First-principles data

Q: What does r²SCAN give for GeSiH2 [P213]?
A: The calculated band gap Eg is 3.2 eV.

Q: What does r2SCAN+U+rVV10 give for VI2 [Pnnm]?
A: The calculated band gap Eg is 2.0 eV.

Q: What does r²SCAN give for monoclinic CuGaMoO₅ [C2/m]?
A: The calculated band gap Eg is 0.7 eV.

Task: estimate the r²SCAN result for CaSc5V3 [P21/c].
Answer: calculated band gap Eg 0.0 eV